{"compound": "extra platinum atom in fluorosilicate glass (SiOF) with F content of 7%", "system": "charge +1, Fermi level at mid-gap, mean over cells' lowest sites", "method": "r2SCAN+rVV10 on r2SCAN geometries", "remark": "not checked against measurements; the glass is a bond-switching model", "E_sol (ref. bulk Pt) [eV]": 4.63, "solution energy relative to a free platinum atom [eV]": -1.48}
{"compound": "one Fe interstitial in carbon-doped oxide (SiCOH) with one in four bridges being CH2", "system": "charge +1, Fermi level at mid-gap, mean over cells' lowest sites", "method": "r2SCAN+rVV10 on r2SCAN geometries", "remark": "not checked against measurements; the glass is a bond-switching model", "E_sol (ref. bulk Fe) [eV]": 3.24, "solution energy relative to a free iron atom [eV]": -1.65}